{"compound": "rhombohedral RbErO₂(0001)/tetragonal copper indium diselenide (103) heterointerface, fit 2", "method": "r2SCAN+rVV10 with HSE06 band edges", "remark": "4f levels left out", "valence band offset of the film with respect to the substrate [eV]": -0.122, "conduction band offset of the film with respect to the substrate [eV]": 4.23}
{"compound": "Im-3m Nb(110) on P42/mnm GeO2(100)", "method": "r2SCAN+rVV10 with HSE06 band edges", "remark": "this method failed a lab check: a barrier's change between two metals on one substrate", "n-SBH [eV]": -0.131, "p-SBH [eV]": 3.88}
{"compound": "hexagonal aluminum nitride (101̄0)/titanium dioxide (110) (P4₂/mnm) interface", "method": "r2SCAN+rVV10", "W_sep [J m-2]": 1.28, "minimum distance across the interface d_min [Å]": 1.76, "interface dipole Δ [eV]": -0.239}
{"compound": "orthorhombic Gd₃NbO₇(010)/cubic lead telluride (100) interface", "method": "r2SCAN+rVV10", "W_sep [J m-2]": 0.618, "minimum distance across the interface d_min [Å]": 2.18, "interface dipole Δ [eV]": 0.236}